DFT results

compound & symmetry & theory & density of electronic states at εF [per eV per atom] \\
\hline
Au5ZnSb & P4/mmm & r²SCAN & 0.36 \\
copper indium silicide (Cu2InSi) & P2_1/m & r²SCAN & 0.27 \\
Ge2PdSiSr & I4mm & r²SCAN & 0.34 \\
cerium manganese sulfide (CeMn4S8) & R-3m & r²SCAN & 0.42 \\